Computed values

compound, system, theory, remark, Q_Bader of W (ground state) [e], "final-state Bader charge of W, including the core-hole charge [e]"
pristine W(110), "surface W atom (bonded to 10 W, and to C and Co of the adsorbate; level with the adsorbate-free surface's top heavy atom) beside reacted CoCp(CO)2 (split into C6H5CoO (on W) and CO (on W)), adsorbed at an areal density of 0.88/nm²", r2SCAN on r2SCAN+rVV10 geometries, other products may be lower, 0.31, -0.30